Calculated properties

## Sr2Ca(PO4)2 (R-3m), (01-15) surface, ending in O over 2 O, from the bulk band edges
DFT-r2SCAN results
ionisation energy: 6.90 eV

## Rh2CeGe2 (101) (No. 139), terminated by Ge over Rh
DFT-r2SCAN results
mean tensile surface stress (τ11 + τ22)/2: 1.7 N/m

## L12 Al3Sc, isolated Nb solute atom
DFT-r2SCAN results
remark: it replaces Sc; with a chemical potential of -1.92 eV for the replaced atom
solution enthalpy referenced to the pure solute element: -1.35 eV

## Ga2InAs3 (No. 9), neutral Ga vacancy, Wyckoff position 4a at (0.0, 0.42, -0.0), Ga-rich limit
r2SCAN+rVV10 results
remark: ends as As on Ga's site beside a vacancy of As
formation enthalpy: 3.55 eV